Si–O bond cleavage in Si(OSiH3)F2-OSiH3 (a cluster model of SiO2) by HF in aqueous solution, 1 further explicit water, etchant at 1 mol/L, associative path
functional: B3LYP-D4/C-PCM
remark: this method missed its lab check
Gibbs energy rise at 25 °C (between the two points that set ωB97M-V's barrier): 67.3 kJ/mol

aqueous-phase scission of the silicon–germanium bond in SiH2(OH)-Ge(SiH3)3 (a molecular model for SiGe) by the OH⁻ ion, 3 further explicit waters, etchant at 1 mol/L, direct path with no adduct
functional: B3LYP-D4/C-PCM
remark: this method missed its lab check; ωB97M-V's barriers for Ge and SiGe are far above those from measured etch rates
Gibbs energy rise at 25 °C (between the two points that set ωB97M-V's barrier): 72.6 kJ/mol

Hf–O bond cleavage in Hf(OH)3-OHf(OH)3 (a cluster model of HfO2) by Cl⁻ in aqueous solution, 3 further explicit waters, etchant at 1 mol/L, a path on which the metal first binds the new group
functional: B3LYP-D4/C-PCM
remark: this method missed its lab check; the metal has fewer neighbors than in many solids, so may react far more easily than its film; the metal may hold too few waters; ωB97M-V's barriers on metals are below measured ones; forms with a further bridge, which can be much lower, were left out
Gibbs energy rise at 25 °C (between the two points that set ωB97M-V's barrier): 51.9 kJ/mol

the aqueous oxidation of the Si-Sn bond of SiH3-SnH3 (a cluster model of SiGeSn) by HO2⁻, 3 further explicit waters, etchant at 1 mol/L, multistep oxidation
functional: B3LYP-D4/C-PCM
remark: this method missed its lab check
Gibbs energy rise at 25 °C (between the two points that set ωB97M-V's barrier): 45.1 kJ/mol